Simulation summary

Calculations on rhombohedral Ba1 C2 O6 Zn1(10-14) [R-3, no. 148] with r²SCAN+rVV10 yield an IP of 6.21 eV. Calculations on the (110) surface of AlZrTaO6 [P42nm] with r²SCAN yield an IP of 7.65 eV. Calculations on orthorhombic Ca2 Ga1 S5 Sb1(011) [Pnma, no. 62] with r²SCAN+rVV10 yield an IP of 5.08 eV. Calculations on the (110) surface of PbVO3 [P4mm] with r²SCAN yield an IP of 4.34 eV.